First-principles data

crystal  symmetry  functional  remark  enthalpy of mixing ΔH_mix from the P4/mbm end members Fe2PdB2 and Fe2PtB2 [meV/atom]
Fe4PdPtB4  P4/m  WC  doubtful: it includes the strain energy of another functional's geometry  1.102